GaAlP2 [P3m1] was studied in GGA-PBE, where its wavenumber of the lowest-lying optical phonon at the Brillouin zone centre (negative if imaginary) equals 92.73 cm-1.
Within PET-OMAD-S (machine-learned potential), Heusler SnFe2Ti is found to have a wavenumber of the lowest-lying optical phonon at the Brillouin zone centre (negative if imaginary) of 231.4 cm-1.
Within PET-MAD-S 1.6 (machine-learned potential), MoNbTaP3 [Amm2] is found to have a wavenumber of the lowest-lying optical phonon at the Brillouin zone centre (negative if imaginary) of 98.49 cm-1.
zinc-blende ZnO (applied [001]–[110] shear of +5.4%) was studied in PBE+D4+U, where its wavenumber of the lowest-lying optical phonon at the Brillouin zone centre (negative if imaginary) equals 392.2 cm-1.
Within r2SCAN meta-GGA, ordered Sc0.25Al0.75N [Pm-3m] is found to have a wavenumber of the lowest-lying optical phonon at the Brillouin zone centre (negative if imaginary) of 260.8 cm-1, an orientationally averaged electronic relative permittivity εr,∞ of 5.961, a directionally averaged long-wavelength refractive index of 2.442 and an extraordinary minus ordinary refractive index of 0.000.
Within GFN1-xTB (tight binding), zinc-blende GaAs [F-43m] (biaxially strained by +3% in the (001) plane) is found to have a wavenumber of the lowest-lying optical phonon at the Brillouin zone centre (negative if imaginary) of 200.1 cm-1.
A 2D sheet of BAs was studied in r2SCAN meta-GGA, where its wavenumber of the lowest-lying optical phonon at the Brillouin zone centre (negative if imaginary) equals 198.1 cm-1.
ordered AlAs0.25Sb0.75 [R3m] (biaxially strained by +1% in the (0001) plane) was studied in PET-OMat-S+D3(BJ) (machine-learned potential), where its wavenumber of the lowest-lying optical phonon at the Brillouin zone centre (negative if imaginary) equals 39.39 cm-1.